Calculated properties

With LAK on r2SCAN geometries, we obtain for an O atom (bonded to 2 Ga and 1 Zn at 1.86 to 1.97 Å) in a-Ga-Zn-O (cation ratio Ga:Zn = 2:1) (defect-free quenched configuration #3) (remark: such values missed their lab check; a learned potential made the glass) a ¹⁷O quadrupolar coupling constant C_Q of -4.54 MHz.
With LAK on r2SCAN geometries, we obtain for an O atom (bonded to 1 In and 3 Zn at 1.96 to 2.09 Å) in amorphous In-Zn oxide (In:Zn = 1:2) (defect-free, quenched sample 4) (remark: such values missed their lab check; a learned potential made the glass) a ¹⁷O quadrupolar coupling constant C_Q of 1.64 MHz.
Calculations on an O atom (bonded to 2 In and 1 Ga at 1.82 to 2.09 Å) in a-In–Ga–Zn–O with cation ratio In:Ga:Zn = 1:2:1 (defect-free quenched configuration #8) with LAK on r2SCAN geometries (remark: such values missed their lab check; a learned potential made the glass) yield a ¹⁷O quadrupolar coupling constant C_Q of 4.82 MHz.
With HSE06 on r2SCAN geometries, we obtain for an O atom (bonded to 3 In and 1 Ga; 3.81 Å from the defect) at interstitial H (charge -1; as a hydroxyl; nearest metals In at 2.5 Å, Ga at 2.7 Å, In at 2.8 Å, In at 2.8 Å and Ga at 2.9 Å) in amorphous In-Ga oxide (In:Ga = 2:1) (remark: such values missed their lab check; a learned potential made the glass; it may ionize in a larger cell; metals trap two of the electrons, and in HSE06 such forms are almost never as stable as charge +1; includes a lasting rearrangement of the glass) a ¹⁷O quadrupolar coupling constant C_Q of 2.15 MHz.
With r2SCAN with semicore states, we obtain for an O atom (bonded to 2 Ga and 1 Zn at 1.84 to 2.00 Å) in a-Ga-Zn-O (cation ratio Ga:Zn = 1:1) (defect-free quenched configuration #5) (remark: such values missed their lab check; a learned potential made the glass) a ¹⁷O quadrupolar coupling constant C_Q of 4.33 MHz.
Calculations on an O atom (bonded to 1 In, 2 Ga and 1 Zn at 1.88 to 2.23 Å) in a-In–Ga–Zn–O with cation ratio In:Ga:Zn = 1:3:6 (defect-free quenched configuration #6) with r2SCAN with semicore states (remark: such values missed their lab check; a learned potential made the glass) yield a ¹⁷O quadrupolar coupling constant C_Q of -1.63 MHz.
Calculations on an O atom (bonded to 1 In and 3 Zn; 3.69 Å from the defect) at interstitial H (charge -1; as a hydroxyl; nearest metals In at 2.6 Å, Zn at 2.6 Å, In at 2.6 Å, In at 2.9 Å and Zn at 2.9 Å) in a-In-Zn-O (cation ratio In:Zn = 1:1) with LAK on r2SCAN geometries (remark: such values missed their lab check; a learned potential made the glass; metals trap two of the electrons, and in HSE06 such forms are almost never as stable as charge +1; includes a lasting rearrangement of the glass) yield a ¹⁷O quadrupolar coupling constant C_Q of 3.64 MHz.
With LAK on r2SCAN geometries, we obtain for an O atom (bonded to 3 Ga; 3.25 Å from the defect) at an O vacancy holding one H (charge +1; as H on metal; the missing O was bonded to 1 In and 2 Ga; nearest metals Ga at 1.6 Å, In at 2.3 Å, Ga at 2.7 Å, Ga at 2.9 Å and Ga at 3.2 Å) in amorphous In-Ga oxide (In:Ga = 1:5) (remark: such values missed their lab check; a learned potential made the glass; includes a lasting rearrangement of the glass) a ¹⁷O quadrupolar coupling constant C_Q of 5.68 MHz.
Calculations on an O atom (bonded to 1 In and 2 Ga; 3.65 Å from the defect) at an O vacancy holding two H (charge +2; as one H on metal and a hydroxyl; the missing O was bonded to 1 In and 2 Ga; nearest metals Ga at 1.8 Å, In at 2.2 Å, Ga at 2.5 Å, Ga at 3.4 Å and Ga at 3.8 Å) in a-In–Ga–Zn–O with cation ratio In:Ga:Zn = 2:3:1 with LAK on r2SCAN geometries (remark: such values missed their lab check; a learned potential made the glass) yield a ¹⁷O quadrupolar coupling constant C_Q of 3.62 MHz.
With LAK on r2SCAN geometries, we obtain for an O atom (bonded to 1 In, 1 Ga and 1 Zn; 2.57 Å from the defect) at an O vacancy (charge 0; the missing O was bonded to 1 In, 1 Ga and 1 Zn; nearest metals Zn at 1.5 Å, In at 1.6 Å, Ga at 2.6 Å, Ga at 3.3 Å and In at 3.7 Å) in a-InGaZnO₄ obtained at a quenching rate of 3 K ps⁻¹ (remark: such values missed their lab check; a learned potential made the glass) a ¹⁷O quadrupolar coupling constant C_Q of 2.87 MHz.
With HSE06 on r2SCAN geometries, we obtain for an O atom (bonded to 2 Ga and 1 Zn; 1.82 Å from the defect) at interstitial H (charge -1; as a hydroxyl; nearest metals Zn at 2.5 Å, Ga at 2.5 Å, Zn at 2.6 Å, Ga at 2.7 Å and Zn at 2.8 Å) in a-In–Ga–Zn–O with cation ratio In:Ga:Zn = 1:1:2 (remark: such values missed their lab check; a learned potential made the glass; metals trap two of the electrons, and in HSE06 such forms are almost never as stable as charge +1; includes a lasting rearrangement of the glass) a ¹⁷O quadrupolar coupling constant C_Q of 4.97 MHz.
With r2SCAN with semicore states, we obtain for an O atom (bonded to 4 In at 2.16 to 2.32 Å) in a-In-Ga-O (cation ratio In:Ga = 3:1) (defect-free quenched configuration #6) (remark: such values missed their lab check; a learned potential made the glass) a ¹⁷O quadrupolar coupling constant C_Q of 2.61 MHz.
With HSE06 on r2SCAN geometries, we obtain for an O atom (bonded to 3 In and 1 Ga; 2.94 Å from the defect) at an O vacancy holding two H (charge +2; as one H on metal and a hydroxyl; the missing O was bonded to 3 In and 1 Ga; nearest metals Ga at 1.8 Å, In at 2.2 Å, In at 2.5 Å, In at 2.8 Å and In at 3.6 Å) in a-In–Ga–Zn–O with cation ratio In:Ga:Zn = 10:1:1 (remark: such values missed their lab check; a learned potential made the glass; includes a lasting rearrangement of the glass) a ¹⁷O quadrupolar coupling constant C_Q of -2.92 MHz.
With LAK on r2SCAN geometries, we obtain for an O atom (bonded to 2 In and 2 Zn; 3.52 Å from the defect) at interstitial H (charge +1; as a hydroxyl; nearest metals Zn at 2.4 Å, In at 2.5 Å, In at 2.6 Å, In at 2.7 Å and In at 3.0 Å) in amorphous In-Ga-Zn oxide (In:Ga:Zn = 5:1:6) (remark: such values missed their lab check; a learned potential made the glass; the structure isn't a minimum in HSE06) a ¹⁷O quadrupolar coupling constant C_Q of 3.13 MHz.
Calculations on an O atom (bonded to 2 In and 2 Zn; 3.33 Å from the defect) at interstitial H (charge -1; as H on metal; nearest metals In at 1.9 Å, In at 2.0 Å, Zn at 2.5 Å, Zn at 2.8 Å and In at 3.0 Å) in a-In-Zn-O (cation ratio In:Zn = 2:1) with HSE06 on r2SCAN geometries (remark: such values missed their lab check; a learned potential made the glass; usually not the lowest form at this charge) yield a ¹⁷O quadrupolar coupling constant C_Q of 2.58 MHz.
Calculations on an O atom (bonded to 3 In and 1 Zn at 2.08 to 2.35 Å) in a-In-Zn-O (cation ratio In:Zn = 1:3) (defect-free quenched configuration #5) with LAK on r2SCAN geometries (remark: such values missed their lab check; a learned potential made the glass) yield a ¹⁷O quadrupolar coupling constant C_Q of 1.94 MHz.
Calculations on an O atom (bonded to 2 In and 1 Zn; 3.86 Å from the defect) at an O vacancy (charge 0; the missing O was bonded to 3 In and 1 Zn; nearest metals In at 2.0 Å, In at 2.2 Å, In at 2.5 Å, Zn at 3.3 Å and In at 3.5 Å) in amorphous In-Zn oxide (In:Zn = 5:1) with HSE06 on r2SCAN geometries (remark: such values missed their lab check; a learned potential made the glass; it may ionize in a larger cell) yield a ¹⁷O quadrupolar coupling constant C_Q of 4.10 MHz.
Calculations on an O atom (bonded to 3 Ga; 2.62 Å from the defect) at interstitial H (charge -1; as a hydroxyl; nearest metals Ga at 2.4 Å, Ga at 2.6 Å, In at 2.6 Å, Ga at 2.7 Å and In at 3.0 Å) in a-In-Ga-O (cation ratio In:Ga = 1:2) with r2SCAN meta-GGA (remark: such values missed their lab check; a learned potential made the glass; metals trap two of the electrons, and in HSE06 such forms are almost never as stable as charge +1) yield a ¹⁷O quadrupolar coupling constant C_Q of 6.42 MHz and an EFG asymmetry parameter η of 0.37.
Calculations on an O atom (bonded to 1 In and 2 Ga at 1.84 to 2.11 Å) in amorphous In-Ga-Zn oxide (In:Ga:Zn = 3:2:1) (defect-free, quenched sample 3) with LAK on r2SCAN geometries (remark: such values missed their lab check; a learned potential made the glass) yield a ¹⁷O quadrupolar coupling constant C_Q of 4.71 MHz.
With HSE06 on r2SCAN geometries, we obtain for an O atom (bonded to 4 In; 3.65 Å from the defect) (the higher in coupling of 2 such) at interstitial H (charge -1; as a hydroxyl; nearest metals In at 2.5 Å, In at 2.6 Å, In at 2.6 Å, In at 2.7 Å and In at 3.0 Å) in amorphous In2O3 (remark: such values missed their lab check; a learned potential made the glass; it may ionize in a larger cell; metals trap two of the electrons, and in HSE06 such forms are almost never as stable as charge +1; includes a lasting rearrangement of the glass) a ¹⁷O quadrupolar coupling constant C_Q of 1.86 MHz.
Calculations on an O atom (bonded to 2 In and 1 Ga; 3.65 Å from the defect) at interstitial H (charge -1; as a hydroxyl; nearest metals Ga at 2.5 Å, In at 2.5 Å, In at 2.7 Å, In at 2.7 Å and In at 2.8 Å) in amorphous In-Ga oxide (In:Ga = 1:1) with HSE06 on r2SCAN geometries (remark: such values missed their lab check; a learned potential made the glass; it may ionize in a larger cell; metals trap two of the electrons, and in HSE06 such forms are almost never as stable as charge +1; includes a lasting rearrangement of the glass) yield a ¹⁷O quadrupolar coupling constant C_Q of 3.12 MHz.
With r2SCAN with semicore states, we obtain for an O atom (bonded to 2 In and 1 Ga at 1.85 to 2.13 Å) in amorphous In-Ga-Zn oxide (In:Ga:Zn = 4:1:1) (defect-free, quenched sample 7) (remark: such values missed their lab check; a learned potential made the glass) a ¹⁷O quadrupolar coupling constant C_Q of 5.11 MHz.
With LAK on r2SCAN geometries, we obtain for an O atom (bonded to 3 In and 1 Zn; 1.74 Å from the defect) at an O vacancy holding two H (charge +2; as one H on metal and a hydroxyl; the missing O was bonded to 2 In and 2 Zn; nearest metals In at 2.1 Å, In at 2.2 Å, Zn at 2.6 Å, Zn at 3.1 Å and Zn at 3.2 Å) in a-In–Ga–Zn–O with cation ratio In:Ga:Zn = 2:1:3 (remark: such values missed their lab check; a learned potential made the glass) a ¹⁷O quadrupolar coupling constant C_Q of -1.33 MHz.
Calculations on an O atom (bonded to 1 In and 3 Zn at 1.95 to 2.23 Å) in a-In–Ga–Zn–O with cation ratio In:Ga:Zn = 2:1:2 (defect-free quenched configuration #5) with LAK on r2SCAN geometries (remark: such values missed their lab check; a learned potential made the glass) yield a ¹⁷O quadrupolar coupling constant C_Q of 2.62 MHz.
Calculations on an O atom (bonded to 3 Ga and 1 Zn; 3.32 Å from the defect) at an O vacancy (charge +2; the missing O was bonded to 3 Ga; nearest metals Ga at 2.2 Å, Ga at 2.5 Å, Ga at 2.6 Å, Ga at 3.1 Å and Zn at 3.1 Å) in a-Ga-Zn-O (cation ratio Ga:Zn = 5:1) with r2SCAN meta-GGA (remark: such values missed their lab check; a learned potential made the glass) yield a ¹⁷O quadrupolar coupling constant C_Q of 2.90 MHz and an EFG asymmetry parameter η of 0.37.
Calculations on an O atom (of a hydroxyl; neighbours Zn at 2.05 Å (which has 4 O), Zn at 2.15 Å (4 O), In at 2.30 Å (5 O); H at 0.970 Å; 0.97 Å from the defect) at interstitial H (charge -1; as a hydroxyl; nearest metals Zn at 2.6 Å, Zn at 2.7 Å, Ga at 2.7 Å, In at 2.8 Å and Ga at 2.9 Å) in amorphous In-Ga-Zn oxide (In:Ga:Zn = 1:3:2) with LAK on r2SCAN geometries (remark: such values missed their lab check; a learned potential made the glass; metals trap two of the electrons, and in HSE06 such forms are almost never as stable as charge +1) yield a ¹⁷O quadrupolar coupling constant C_Q of -5.45 MHz and an EFG asymmetry parameter η of 0.39.
With LAK on r2SCAN geometries, we obtain for an O atom (bonded to 3 Ga; 2.73 Å from the defect) at an O vacancy (charge +2; the missing O was bonded to 3 Ga; nearest metals Ga at 2.2 Å, Ga at 2.5 Å, Ga at 2.5 Å, Ga at 3.0 Å and Ga at 3.6 Å) in amorphous Ga₂O₃ (remark: such values missed their lab check; a learned potential made the glass) a ¹⁷O quadrupolar coupling constant C_Q of 5.88 MHz.
With LAK on r2SCAN geometries, we obtain for an O atom (bonded to 4 Zn at 2.01 to 2.06 Å) in a-Ga-Zn-O (cation ratio Ga:Zn = 1:5) (defect-free quenched configuration #4) (remark: such values missed their lab check; a learned potential made the glass) a ¹⁷O quadrupolar coupling constant C_Q of -1.86 MHz.
With HSE06 on r2SCAN geometries, we obtain for an O atom (bonded to 2 In and 1 Zn; 3.67 Å from the defect) at interstitial H (charge +1; as a hydroxyl; nearest metals Ga at 2.5 Å, In at 2.6 Å, In at 2.6 Å, In at 2.9 Å and In at 3.1 Å) in a-In–Ga–Zn–O with cation ratio In:Ga:Zn = 5:1:3 (remark: such values missed their lab check; a learned potential made the glass) a ¹⁷O quadrupolar coupling constant C_Q of 4.63 MHz.
With r2SCAN meta-GGA, we obtain for an O atom (bonded to 1 In, 1 Ga and 1 Zn; 2.80 Å from the defect) at interstitial H (charge -1; as a hydroxyl; nearest metals Zn at 2.4 Å, Zn at 2.4 Å, Ga at 2.8 Å, In at 2.9 Å and Ga at 3.0 Å) in amorphous In-Ga-Zn oxide (In:Ga:Zn = 2:1:1) (remark: such values missed their lab check; a learned potential made the glass; it may ionize in a larger cell; metals trap two of the electrons, and in HSE06 such forms are almost never as stable as charge +1) a ¹⁷O quadrupolar coupling constant C_Q of 5.25 MHz and an EFG asymmetry parameter η of 0.33.
With r2SCAN meta-GGA, we obtain for an O atom (bonded to 3 In and 1 Zn; 3.01 Å from the defect) at an O vacancy with one H 3.4 Å away (charge -1; as H on metal; the missing O was bonded to 1 In, 1 Ga and 2 Zn; the metals nearest to the vacant site are In at 1.4 Å, In at 2.1 Å, In at 2.1 Å, Zn at 3.0 Å and Ga at 3.4 Å) in a-In–Ga–Zn–O with cation ratio In:Ga:Zn = 4:2:3 (remark: such values missed their lab check; a learned potential made the glass; metals trap two of the electrons, and in HSE06 such forms are almost never as stable as charge +1) a ¹⁷O quadrupolar coupling constant C_Q of 1.97 MHz and an EFG asymmetry parameter η of 0.62.
Calculations on an O atom (bonded to 1 In, 1 Ga and 1 Zn; 3.74 Å from the defect) at an O vacancy holding one H (charge +1; as H on metal; the missing O was bonded to 3 Ga; nearest metals Ga at 1.7 Å, Ga at 1.9 Å, Ga at 2.4 Å, Ga at 3.6 Å and Ga at 3.8 Å) in amorphous In-Ga-Zn oxide (In:Ga:Zn = 1:4:1) with r2SCAN meta-GGA (remark: such values missed their lab check; a learned potential made the glass) yield a ¹⁷O quadrupolar coupling constant C_Q of -4.21 MHz and an EFG asymmetry parameter η of 0.82.